First-principles data

We ran r2SCAN+rVV10 on the reaction O-H* + MoOCl4 → O-MoOCl3* + HCl on model SiOCH: methylated a-SiO2, 2.8 Si-CH3 nm⁻², 1.4 OH nm⁻² (1.45 nm² periodic slab model) (remark: one patch of a glass that a learned potential made; the slab may have a lower form) and found that its H–Cl separation at the saddle point for the bond that forms is 1.52 angstrom, its Mo–O separation at the saddle point for the bond that forms is 2.04 angstrom, its d_TS(O–H) of the bond cleaved in the reaction is 1.25 angstrom, its d_TS(Mo–Cl) of the bond cleaved in the reaction is 2.81 angstrom, its lower bound on the imaginary frequency along the reaction coordinate at the transition state is 688 1/cm and its ZPE contribution to the energy of the transition state measured from the separated reactants is -0.11 eV.

We ran r2SCAN+rVV10 on the reaction Si-H* + Si2Cl6 → Si-Si(SiCl3)Cl2* + HCl (ligand exchange on a hydrogen-ended surface; SiCl3 = trichlorosilyl) on H-passivated Si(111) with a single H on every outermost Si atom (computational cell spanning 1.15 nm^2) and found that its saddle-point distance R(H···Cl) of the bond formed in the reaction is 1.74 angstrom, its Si-Si distance at the transition state (a bond that the reaction forms) is 2.84 Å, its TS bond length of the scissile Si-H bond is 1.81 angstrom, its TS bond length of the scissile Si-Cl bond is 2.72 angstrom and its lower bound on the magnitude of the unstable-mode frequency at the transition state is 783 1/cm.

We ran r2SCAN+rVV10 on the reaction O-H* + MoO2Cl2 → O-MoO2Cl* + HCl (first ligand exchange) on amorphous InGaZnO4 surface with an OH density of 6.9 nm⁻² (1.16 nm² simulation cell) (remark: one patch of a glass that a learned potential made) and found that its TS distance between the H and Cl atoms that become bonded is 1.46 angstrom, its TS distance between the Mo and O atoms that become bonded is 1.94 angstrom, its TS bond length of the O–H bond that is cleaved is 1.32 angstrom, its TS bond length of the Mo–Cl bond that is cleaved is 2.88 angstrom and its ν_i(TS), lower bound is 426 1/cm.

We ran r2SCAN+rVV10 on the reaction MoOCl4* + H2 → MoHOCl3* + HCl on amorphous Al2O3 with 7.2 OH per nm², carrying the product of MoCl5 → MoCl4* + Cl* (with one of the surface's O pulled off it and onto the Mo in the product's settled form, so that the unit has no bond to the surface) (1.11 nm² periodic slab model) (remark: one patch of a glass that a learned potential made; the precursor's own reaction is doubtful; the slab has a lower form) and found that its H–Cl separation at the saddle point for the bond that forms is 1.91 angstrom, its Mo–H separation at the saddle point for the bond that forms is 1.97 angstrom, its interatomic H–H distance at the TS for a bond that breaks is 0.82 angstrom, its d_TS(Mo–Cl) of the bond cleaved in the reaction is 3.43 angstrom, its lower bound on the imaginary frequency along the reaction coordinate at the transition state is 72 1/cm and its ZPE contribution to the energy of the transition state measured from the separated reactants is 0.12 eV.

When the reaction O-H* + HfCp2Cl2 → O-Hf(C5H5)2Cl* + HCl (HfCp2Cl2 = dichlorobis(cyclopentadienyl)hafnium) on TiN(111) surface with a full O monolayer at bulk-continuation N sites, one in three O present as O-H (0.93 nm² periodic slab model) is calculated with r2SCAN+rVV10, the H–Cl separation at the saddle point for the bond that forms is 1.70 angstrom, the Hf–O separation at the saddle point for the bond that forms is 2.35 angstrom, the d_TS(O–H) of the bond cleaved in the reaction is 1.06 angstrom, the d_TS(Hf–Cl) of the bond cleaved in the reaction is 3.33 angstrom, the lower bound on the imaginary frequency along the reaction coordinate at the transition state is 56 1/cm and the ZPE contribution to the energy of the transition state measured from the separated reactants is -0.04 eV.

We ran r2SCAN+rVV10 on the reaction O-H* + SiMe3Cl → O-SiMe3* + HCl (SiMe3Cl = chlorotrimethylsilane) on amorphous HfO2 with 6.7 OH per nm² (1.19 nm² cell) (remark: one patch of a glass that a learned potential made) and found that its H–Cl separation at the saddle point for the bond that forms is 2.22 angstrom, its Si–O separation at the saddle point for the bond that forms is 2.04 angstrom, its d_TS(O–H) of the bond cleaved in the reaction is 0.97 angstrom, its d_TS(Si–Cl) of the bond cleaved in the reaction is 2.36 angstrom, its lower bound on the imaginary frequency along the reaction coordinate at the transition state is 113 1/cm and its ZPE contribution to the energy of the transition state measured from the separated reactants is 0.02 eV.

We ran r2SCAN+rVV10 on the reaction O-H* + MoO2Cl2 → O-MoO2Cl* + HCl (first ligand exchange) on 4H-SiC(0001), with one OH on each top Si atom (0.98 nm² simulation cell) (remark: on the hexagonally stacked one of this polytype's two terraces) and found that its TS distance between the H and Cl atoms that become bonded is 1.65 angstrom, its TS distance between the Mo and O atoms that become bonded is 1.94 angstrom, its TS bond length of the O–H bond that is cleaved is 1.09 angstrom, its TS bond length of the Mo–Cl bond that is cleaved is 2.58 angstrom and its ν_i(TS), lower bound is 38 1/cm.

We ran r2SCAN+rVV10 on the reaction MoO2Cl* + H2 → MoHO2* + HCl on a-Ta2O5 (4.7 OH/nm²) bearing O-MoO2Cl* from O-H* + MoO2Cl2 → O-MoO2Cl* + HCl (1.27 nm² periodic slab model) (remark: one patch of a glass that a learned potential made; the precursor's own reaction is doubtful; the reference surface relaxed to a lower form; the slab has a lower form) and found that its H–Cl separation at the saddle point for the bond that forms is 1.56 angstrom, its Mo–H separation at the saddle point for the bond that forms is 1.85 angstrom, its interatomic H–H distance at the TS for a bond that breaks is 1.00 angstrom, its d_TS(Mo–Cl) of the bond cleaved in the reaction is 3.05 angstrom, its lower bound on the imaginary frequency along the reaction coordinate at the transition state is 240 1/cm and its ZPE contribution to the energy of the transition state measured from the separated reactants is 0.10 eV.